DFT results

Q: What does WC give for MoHfTiSi₆ in #3?
A: The density of states within about 0.2 eV of the Fermi level is 0.266 states/eV per atom.

Q: What does DFT (PBEsol) give for CaAgZn in C2/m (+1.5% biaxial strain in the (001) plane, other dimensions held)?
A: The density of states within about 0.2 eV of the Fermi level is 0.558 states/eV per atom, the energy relative to the unstrained cell is 3.082 meV/atom and the mean in-plane stress, positive in tension is 1.876 GPa.